According to DFT-r2SCAN, GeMoO2 [P-1] has a ΔH$_{f}$ of -1.39 eV/atom.
At the r2SCAN+U level, Ge2MoO6 [C2/c] shows a ΔH$_{f}$ of -1.85 eV/atom.
At the DFT-r2SCAN level, PrAg3Te3 [R-3] shows a ΔH$_{f}$ of -0.69 eV/atom.
At the DFT (LDA) level, zinc-blende aluminum arsenide [F$\bar{4}$3m] shows a ΔH$_{f}$ of -0.47 eV/atom. In experiments on it, the formation enthalpy is -0.629 eV/atom.
According to DFT-r2SCAN, tetragonal CdMnAl$_{4}$Se$_{8}$ [P$\bar{4}$] has a ΔH$_{f}$ of -0.99 eV/atom.
At the DFT-r2SCAN level, hexagonal Nd$_{7}$Ni$_{5}$In$_{6}$Ge$_{3}$ [P$\bar{6}$] shows a ΔH$_{f}$ of -0.68 eV/atom.
According to B3LYP, cubic Al$_{27}$AsP$_{26}$ [F$\bar{4}$3m] has a ΔH$_{f}$ of -0.95 eV/atom.
At the DFT-r2SCAN level, tetragonal Sc$_{3}$Si$_{2}$ [P4/mbm] shows a ΔH$_{f}$ of -0.77 eV/atom.
At the r2SCAN+rVV10 level, tetragonal Zn$_{5}$In$_{2}$Te$_{8}$ [I$\bar{4}$m2] shows a ΔH$_{f}$ of -0.49 eV/atom.
According to DFT-r2SCAN, orthorhombic La$_{2}$Cu$_{9}$In$_{3}$ [Pnnm] has a ΔH$_{f}$ of -0.24 eV/atom.
At the r2SCAN+rVV10 level, tetragonal Ag$_{3}$PbS$_{4}$ [I$\bar{4}$2m] shows a ΔH$_{f}$ of -0.09 eV/atom.
According to DFT-r2SCAN, rhombohedral Mn$_{2}$NiPtSb$_{2}$ [R3m] has a ΔH$_{f}$ of -0.48 eV/atom.
According to r2SCANh, monoclinic Sr$_{23}$PdSn$_{4}$O$_{32}$ [P2/m] (no spin) has a ΔH$_{f}$ of -2.68 eV/atom.
At the DFT-r2SCAN level, rhombohedral Co$_{4}$Ga$_{3}$Ge [R$\bar{3}$m] shows a ΔH$_{f}$ of -0.12 eV/atom.
At the DFT-HSE06 level, trigonal HgCd$_{2}$Se$_{2}$S [P3m1] shows a ΔH$_{f}$ of -0.61 eV/atom.
At the DFT (LDA) level, B27 titanium monosilicide shows a ΔH$_{f}$ of -0.85 eV/atom. Measurements on it find a formation enthalpy of -39.2 kcal/mol (orthorhombic).
According to DFT-r2SCAN, monoclinic Cd$_{2}$TeO$_{5}$ [C2/c] has a ΔH$_{f}$ of -1.25 eV/atom.
According to DFT-r2SCAN, monoclinic Sc$_{2}$FeSi$_{2}$ [C2/m] has a ΔH$_{f}$ of -0.72 eV/atom.
According to DFT-r2SCAN, monoclinic NbAg$_{8}$Ge$_{7}$Si$_{8}$P$_{24}$ [Cm] has a ΔH$_{f}$ of -0.09 eV/atom.
At the DFT-r2SCAN level, cubic Pt$_{7}$Au [Fm$\bar{3}$m] shows a ΔH$_{f}$ of 0.03 eV/atom.
At the r2SCAN+U level, rhombohedral MgMnZr$_{2}$O$_{6}$ [R3] shows a ΔH$_{f}$ of -3.25 eV/atom.
At the DFT-r2SCAN level, trigonal NiCu$_{8}$ [P$\bar{3}$m1] shows a ΔH$_{f}$ of 0.01 eV/atom.
At the HSEsol level, Cs16Ag8Sc7InBr48 [Fm-3m] shows a ΔH$_{f}$ of -1.65 eV/atom.
At the r2SCAN+U+rVV10 level, monoclinic Mn$_{2}$Ti$_{3}$O$_{8}$ [C2/m] shows a ΔH$_{f}$ of -2.91 eV/atom.
According to DFT-r2SCAN, orthorhombic SrPdCu [Pnma] has a ΔH$_{f}$ of -0.34 eV/atom.
According to r2SCAN+rVV10, tetragonal BaIrSi [P4/nmm] has a ΔH$_{f}$ of -0.81 eV/atom.
At the DFT-r2SCAN level, tetragonal MgHfIn$_{2}$ [P4/mmm] shows a ΔH$_{f}$ of -0.22 eV/atom.
According to DFT-r2SCAN, orthorhombic ordered CsSe$_{0.5}$S$_{0.5}$ [Imm2] has a ΔH$_{f}$ of -1.12 eV/atom.
At the DFT-r2SCAN level, orthorhombic LaAgSi$_{2}$ [Cmcm] shows a ΔH$_{f}$ of -0.58 eV/atom.
According to DFT-r2SCAN, tetragonal Ru$_{2}$Be$_{2}$Ga [P4/mbm] has a ΔH$_{f}$ of -0.44 eV/atom.
According to r2SCAN+rVV10, monoclinic Co$_{7}$Pt$_{3}$ [C2/m] has a ΔH$_{f}$ of -0.08 eV/atom.
According to r2SCAN+U, Cu8Mn7SnO16 [P-1] has a ΔH$_{f}$ of -1.47 eV/atom.